## SiO₂ in Ama2, at 12 GPa
mBJ results
CBM effective mass: 0.58 m₀
experiment: SiO2 (amorphous): electron mass 0.5 m_e (film, tunnelling effective mass, thermally grown thin oxide, Fowler-Nordheim tunnelling)

## AgSeO3 in P21/m
EV93 results
remark: doubtful
CBM effective mass: 4.61 m₀

## InGa₃Al₂N₆ in R3, -1% biaxial strain in the (11-20) plane
r²SCAN results
CBM effective mass: 0.22 m₀

## AlGaO3 in C2/c, +1.6% biaxial strain in the (001) plane
r²SCAN results
CBM effective mass: 0.34 m₀